Calculated properties

Within WC, ZnNiSr2N in #123 is found to have a density of states within about 0.4 eV of the Fermi level of 0.650 states/eV per atom.
Within LDA (VWN), CoTe (cobalt monotelluride) in #194 is found to have a density of states within about 0.4 eV of the Fermi level of 0.906 states/eV per atom.
Within r²SCAN+rVV10, PdSrSb in #63 (remark: doubtful) is found to have a density of states within about 0.4 eV of the Fermi level of 0.625 states/eV per atom.
Within r²SCAN+D3(BJ)-ATM, In4AuCuSc6 in #139 (+1.5% biaxial strain in the (001) plane) is found to have a density of states within about 0.4 eV of the Fermi level of 0.696 states/eV per atom, an energy relative to the unstrained cell of 1.504 meV/atom and a mean in-plane stress, positive in tension of 0.910 GPa.